Simulation summary

With rev-vdW-DF2, we obtain for Ti(cyclo[CCHCHCHCH]) adsorbed on Al-terminated γ-TiAl(110) (remark: this method missed its lab check) an energy of formation from Ti(s), CH4(g) and H2(g) of 4.63 eV. Calculations on O(ads) on Ru(0001) precovered with C5H5 at 1.3 groups/nm² (surface cell area 1.59 nm²) with optB88-vdW//rev-vdW-DF2 (remark: the same calculation in rev-vdW-DF2 missed its lab check on clean surfaces) yield a formation energy with H2O(g) and H2(g) as reference states of -0.67 eV. Calculations on H_i near the a-Al2O3/a-InGaZn4O7 interface (distance to interface 2 = 3.9 Å, in a-InGaZn4O7, CN(O) = 1 at q = +1, CN(In) = 1 and CN(Zn) = 1 at q = -1, E_F - E_VBM(a-InGaZn4O7) = 0, μ referenced to H2 molecules) with HISS (remark: one site in one model; not checked against measurements) yield an E_form(q = 0) of 2.33 eV. Calculations on one added water molecule (whole or as two hydroxyls) in amorphous Ga-Zn oxide (Ga:Zn = 5:1) (at a site beside a void where it rests at charge 0 as two hydroxyls, with O bonded to Ga at 1.93 Å, Ga at 2.11 Å, Ga at 2.11 Å, and O bonded to Ga at 1.93 Å, Ga at 1.97 Å, Fermi level at the conduction band minimum, against water vapour) with DD-PBE0 (remark: a learned potential made the glass; not checked against measurements, and a related check on crystals missed; without dispersion; one site in one model) yield an E_form, charge state 0 of -0.51 eV. With RPBE//rev-vdW-DF2, we obtain for CH3C(C)CH2 adsorbed on Al-terminated Al3Ti(110) (remark: the same calculation in rev-vdW-DF2 missed its lab check) a formation energy with CH4(g) and H2(g) as reference states of 5.14 eV. Calculations on substitutional N on the O site in amorphous In-Zn-O (In:Zn = 1:5) (mean over sites, Fermi level at the conduction band minimum, against ½N2 and ½O2) with DFT-r2SCAN (remark: a learned potential made the glass; not checked against measurements, and a related check on crystals missed) yield an E_form, charge state +1 of 5.08 eV and an E_form, charge state -1 of 4.26 eV. With rev-vdW-DF2, we obtain for CH3NC(CH2)NCH3(ads) on IrSi(011) (b < a < c setting) with outermost Si layer (remark: this method missed its lab check) a formation energy (gas-phase references: CH4, NH3, H2) of 3.44 eV. Calculations on one added water molecule (whole or as two hydroxyls) in amorphous In-Zn oxide (In:Zn = 1:1) (mean over sites beside voids, Fermi level at the conduction band minimum, against water vapour) with DFT-HSE06 (remark: a learned potential made the glass; not checked against measurements, and a related check on crystals missed; without dispersion) yield a formation energy (charge 0, as two hydroxyls) of -0.89 eV and a formation energy (charge 0, as a whole molecule) of -0.22 eV. Calculations on the O-site N dopant in low-density a-InGaZnO4 (5.24 g/cc) (O site, pre-defect bonds 1.84/1.84 Å to Ga and 2.04 Å to Zn, E_F = E_C, vs. ½N2 and ½O2) with HISS (remark: a learned potential made the glass; not checked against measurements, and a related check on crystals missed; a single hole may be bound too weakly; one site in one model) yield an E_form, charge state 0 of 4.49 eV. Calculations on SiH3SiH2/t-MoSi2(112) (Si-terminated) with optB88-vdW//rev-vdW-DF2 (remark: the same calculation in rev-vdW-DF2 missed its lab check) yield a formation energy with SiH4(g) and H2(g) as reference states of -0.94 eV. Calculations on Mo((CH3)3CN)2(N(CH3)2)2(NH) adsorbed on Mo/N-terminated β-Mo2N(001) with RPBE//rev-vdW-DF2 (remark: the same calculation in rev-vdW-DF2 missed its lab check) yield an energy of formation from Mo(s), CH4(g), NH3(g) and H2(g) of 12.57 eV. Calculations on ring-C6 adsorbed on Al-terminated RuAl(100) (ring-C6: a ring of bare carbon atoms) with r²SCAN+rVV10//rev-vdW-DF2 (remark: the same calculation in rev-vdW-DF2 missed its lab check) yield a formation energy with CH4(g) and H2(g) as reference states of 14.47 eV. Calculations on CH2CN on the Si-terminated (111) surface of NiSi2 with r²SCAN+rVV10//rev-vdW-DF2 (remark: the same calculation in rev-vdW-DF2 missed its lab check) yield a formation energy (gas-phase references: CH4, NH3, H2) of 3.31 eV. With DFT-HSE06, we obtain for H interstitial in 2:1:2 (In:Ga:Zn) amorphous In-Ga-Zn oxide (site mean, E_F set to the CBM, μ = ½E(H2)) (remark: a learned potential made the glass; not checked against measurements) an E_form, charge state +1 of -0.95 eV and a q = -1 formation energy (hydride-only data for q = -1) of 1.16 eV. With DFT-HSE06, we obtain for H interstitial in amorphous In-Zn-O (In:Zn = 1:3) (site mean, E_F set to the CBM, μ = ½E(H2)) (remark: a learned potential made the glass; not checked against measurements) an E_form, charge state +1 of -0.83 eV. With DD-PBE0, we obtain for the fluorine-on-oxygen substitutional defect in amorphous indium-gallium-zinc oxide (In:Ga:Zn molar ratio of 3:1:1) (on a threefold O site with In neighbors at 2.09, 2.12 and 2.15 Å in the pristine host, Fermi energy at the conduction band edge, with respect to ½F2 and ½O2) (remark: a learned potential made the glass; not checked against measurements; one site in one model) an E_form, charge state +1 of -1.37 eV. With r²SCAN+rVV10//rev-vdW-DF2, we obtain for adsorbed SiH on Rh(211) with preadsorbed Si at 20.6 atoms/nm² (surface cell area 1.07 nm²) (remark: the same calculation in rev-vdW-DF2 missed its lab check on clean surfaces; the surface itself rearranges; the layer rearranges into a lower form than its reference; the layer has a lower arrangement that the search missed; the slab's lower magnetic state isn't used) a formation energy with SiH4(g) and H2(g) as reference states of -0.45 eV and a change in adsorption energy relative to the clean surface (positive = weaker binding) of 2.48 eV. Calculations on BC on the Ni/Si-terminated (111) surface of NiSi with optB88-vdW//rev-vdW-DF2 (remark: the same calculation in rev-vdW-DF2 missed its lab check) yield a formation energy (gas-phase references: BH3, CH4, H2) of 1.01 eV. With RPBE//rev-vdW-DF2, we obtain for Al(CH3CH(CH2)CH3)(CH2CHCH2)(ads) on NiAl(110) terminated by a mixed Al/Ni layer (remark: the same calculation in rev-vdW-DF2 missed its lab check) an energy of formation from Al(s), CH4(g) and H2(g) of 6.42 eV. Calculations on substitutional N on the O site in amorphous In-Ga-O (In:Ga = 1:5) (on a threefold O site with Ga neighbors at 1.80, 1.85 and 1.95 Å in the pristine host, Fermi energy at the conduction band edge, with respect to ½N2 and ½O2) with DFT-HSE06 (remark: a learned potential made the glass; not checked against measurements, and a related check on crystals missed; a single hole may be bound too weakly; one site in one model) yield an E_form, charge state 0 of 4.82 eV. Calculations on the Al adatom on fcc Al(331) (larger simulation cell, 135 sites, ideal bulk termination) with RPBE (remark: not checked against measurements) yield an energy of formation relative to the bulk of 0.11 eV. Calculations on the Al(CH3)Br/Mo(111) adsorption system with RPBE//rev-vdW-DF2 (remark: the same calculation in rev-vdW-DF2 missed its lab check) yield an energy of formation from Al(s), HBr(g), CH4(g) and H2(g) of -2.34 eV. Calculations on an O vacancy near the interface of SiO2 on Si3N4 (a-Si3N4, 0.2 Å from interface 1, 2-Si-bonded site, E_F at a-Si3N4 VBM, chemical potential from the O2 molecule) with HISS (remark: one site in one model; the defect moves or rebonds away from this site; not checked against measurements) yield an E_form(q = +1) of 6.00 eV. With HSE06 (relaxed in HSE06), we obtain for the chlorine-on-oxygen substitutional defect in amorphous indium-gallium-zinc oxide (In:Ga:Zn molar ratio of 1:4:1) (O site originally coordinated by Ga (1.91 Å), Zn (1.92 Å) and In (2.44 Å), E_F at the CBM, referenced to ½Cl2 and ½O2) (remark: a learned potential made the glass; not checked against measurements; one site in one model) an E_form, charge state +1 of 1.38 eV. With HISS, we obtain for F on O's site in amorphous In-Ga-Zn oxide (In:Ga:Zn = 1:1:4) (at an O site originally bonded to Zn at 1.94 Å, Zn at 1.99 Å, Zn at 2.01 Å, Zn at 2.02 Å, Fermi level at the conduction band minimum, against ½F2 and ½O2) (remark: a learned potential made the glass; not checked against measurements; one site in one model; may include the glass's own relaxation) an E_form, charge state +1 of -0.53 eV and an E_form, charge state -1 of 0.62 eV. With DFT-r2SCAN, we obtain for a single N2 molecule in an interstitial position in amorphous 1:2 In-Zn oxide (site adjoining a void, optimized at q = 0 to molecular N2, one N with no M–N bond, the other with a 2.29 Å bond to Zn, ε_F at the CBM, chemical potential from N2 gas) (remark: a learned potential made the glass; not checked against measurements; without dispersion; one site in one model) an E_form, charge state 0 of 2.23 eV. With RPBE//rev-vdW-DF2, we obtain for SiCl2F on Si-terminated HfSi(210) (b < c < a setting) (remark: the same calculation in rev-vdW-DF2 missed its lab check) a formation energy relative to HF(g), SiH4(g), HCl(g) and H2(g) of -3.36 eV. With DFT-r2SCAN, we obtain for near-interface oxygen vacancy in a-Al2O3/a-In3GaZn2O8 (interface 2, depth 2.1 Å into a-Al2O3, first shell of 2 Al, Fermi energy at the a-In3GaZn2O8 VBM, molecular O2 as reference) (remark: one site in one model; not checked against measurements) an E_form(q = +1) of 4.33 eV and an E_form(q = 0) of 5.99 eV. With optB88-vdW//rev-vdW-DF2, we obtain for Me-amd adsorbed on Al/Sc-terminated Al3Sc(111) (Me-amd: N,N'-dimethylacetamidinate) (remark: the same calculation in rev-vdW-DF2 missed its lab check) a formation energy (gas-phase references: CH4, NH3, H2) of 2.52 eV. With optB88-vdW//rev-vdW-DF2, we obtain for CH2CHCHCHCHCHCC adsorbed on Cu(111) (remark: the same calculation in rev-vdW-DF2 missed its lab check) a formation energy with CH4(g) and H2(g) as reference states of 10.20 eV. With DD-PBE0, we obtain for substitutional N on the O site in amorphous In-Ga-O (In:Ga = 1:2) (O site, pre-defect bonds 1.94/1.97 Å to Ga and 2.19 Å to In, E_F = E_C, vs. ½N2 and ½O2) (remark: a learned potential made the glass; not checked against measurements, and a related check on crystals missed; a single hole may be bound too weakly; one site in one model) an E_form, charge state 0 of 4.74 eV. With rev-vdW-DF2, we obtain for Ni(CH3N(CH3)CH2CHN(CH3)CH3)Cl2 adsorbed on Ni-terminated δ-Ni2Si(100) (axes b < a < c) (remark: this method missed its lab check; some starts fell apart, so it may be short-lived) a reaction energy of formation from solid nickel and the gases CH4, NH3, HCl and H2 of 1.89 eV.